compound, space group, case, functional, formation energy [eV]
YAl4N5, #186, "neutral nitrogen vacancy defect (VN), N-rich", r2SCAN, 3.60
AgZn6Al17O32, #111, "neutral oxygen vacancy defect (VO), O-rich", r2SCAN, 4.51
CuAlGeSiP4, #82, "neutral copper vacancy defect (VCu), Cu-rich", r2SCAN, 1.76
Sr2MnTiO6, P4/mmm, "neutral O vacancy, O-rich", PBEsol, 2.79
Pt4Sc3InO14, #166, "neutral oxygen vacancy defect (VO), O-rich", r2SCAN, 2.62
Hf5Pt2Cu3In3Sn2, #160, "neutral copper vacancy defect (VCu), Cu-rich", r2SCAN+rVV10, 1.92
AgMoO3, R-3c, "neutral O vacancy, O-rich", r2SCAN, 4.26
CaNd2Os3Si9, #42, "neutral neodymium vacancy defect (VNd), Nd-rich", r2SCAN, 5.20
NbPdTe5, #63, "neutral niobium vacancy defect (VNb), Nb-rich", r2SCAN+rVV10, 4.32
zinc orthosilicate, #148, "neutral oxygen vacancy defect (VO), O-rich", r2SCAN, 5.11
GaPaO4, #88, "neutral oxygen vacancy defect (VO), O-rich", HSE06, 4.83
ZnSc2Se4, #62, "neutral selenium vacancy defect (VSe), Se-rich", r2SCAN+rVV10, 3.67
Sc5AsSe4, Immm, "neutral Se vacancy, Se-rich", r2SCAN, 4.06
Hf2Ti6WN9, R3m, "neutral N vacancy, N-rich", r2SCAN, 0.45
thallium bismuth disulfide, #166, "neutral bismuth vacancy defect (VBi), Bi-rich", r2SCAN+rVV10, 2.71
Cd2TeO5, #15, "neutral oxygen vacancy defect (VO), O-rich", r2SCAN, 1.90
Ag2HgGeTeSe3, Cm, "neutral Ag vacancy, Ag-rich", r2SCAN+rVV10, 0.32
Li2Al2VO5, #2, "neutral vanadium vacancy defect (Va_V), V-rich", r2SCAN+U, 0.14
BiGeTe3, #148, "neutral germanium vacancy defect (VGe), Ge-rich", r2SCAN+rVV10, 1.49
GaAl5O9, P3c1, "neutral Ga vacancy, Ga-rich", r2SCAN, 9.81
Li16Zn8Al16Se39, #1, "neutral zinc vacancy defect (VZn), Zn-rich", r2SCAN+rVV10, 0.09
CaLu2HfSe6, #5, "neutral selenium vacancy defect (VSe), Se-rich", r2SCAN, 3.77
Mg4TiN4, #63, "neutral nitrogen vacancy defect (VN), N-rich", r2SCAN, 4.12
TiNi2Pt, #63, "neutral nickel vacancy defect (VNi), Ni-rich", r2SCAN, 1.62